When diffusion of the interstitial B along the Σ5 (310)[001] symmetric tilt grain boundary in fluorite NiSi2 is calculated with DFT (PBEsol) (remark: not checked against measurements; some host atoms leave their sites in the lowest form), the point-defect segregation energy from bulk NiSi2 (negative if exothermic) is -3.19 eV.